Crystal & Functional & Remark & Thermochemical onset at 0 K [eV] \\
\hline
gas-phase dissociative ionization e⁻ + CoCp(CO)(OH2) → CoCp(OH2) + CO⁺ + 2 e⁻ & ωB97M-V//ωB97X-D3(BJ) & not checked against measurements; a ground state's spin is unsure & 15.46 \\